Calculated properties

1. breakdown of CCHC(C)O already adsorbed on ruthenium (10$\bar{1}$5) into CCHCO* and adsorbed C: RPBE//rev-vdW-DF2 (remark: not checked against measurements) reaction energy (each species adsorbed separately) 0.23 eV
2. N(CH$_3$)$_3$ transfer from adsorbed AlH(N(CH$_3$)$_3$) to the Mo(110) surface (leaving adsorbed AlH): rev-vdW-DF2 (remark: this method puts whole depositions too far uphill) reaction energy (each species adsorbed separately) 0.44 eV